* AsErOZn in #129: PBEsol, with HSE06's band energies electron mobility weighted by the density-of-states effective mass to the power 3/2 30 cm² V⁻¹ s⁻¹, electron mobility μe in the [001] direction 64 cm² V⁻¹ s⁻¹
* LiO₈Ti₄ in #8: r2SCAN formation energy -3.18 eV atom⁻¹
* LaPd₄Y in #216: r2SCAN volume 19.4 A^3/atom
* BiO₃Y in #161: r2SCAN r2SCAN electronic dielectric constant 4.87